DFT results

Ge3As2Te6 (space group R3m) | HSE06 hybrid DFT (remark: without spin-orbit coupling) | computed electronic band gap 0.1 eV